compound & symmetry & functional & result \\
\hline
Na2PtTe2 & Cmc21 & HSE & computed minimum direct band gap 2.05 eV; computed band gap including spin-orbit coupling 1.36 eV \\
Na2GeTe4 & P21/c, #14 & HSEsol & computed minimum direct band gap 1.32 eV; ρ_calc 4.60 g cm⁻³; decomposition energy ΔEd (compound minus competing phases) 44 meV per atom \\
WCs2Se4 & Pnma, #62 & HSE & computed minimum direct band gap 2.26 eV \\
Al2SeS2 & Cc, #9 & HSE & computed minimum direct band gap 3.24 eV \\